Simulation summary

Crystal; Case; Method; Remark; Estimated outward kinetic energy E_k retained by FH(OH2) after ejection by a recoil of 1.359 eV [eV]
4.9 nm⁻² single-silanol α-cristobalite SiO2(101) modified by 3.7 nm⁻² HF; recoil ejection of HF from the surface, 0 K, 1.63 nm² cell, kick of HF as one unit along the outward surface normal, not covalently bound, F 0.45 Å beneath the topmost atom; r2SCAN molecular dynamics; "not checked against measurements; may be off, as the trajectory didn't conserve energy well"; 0.02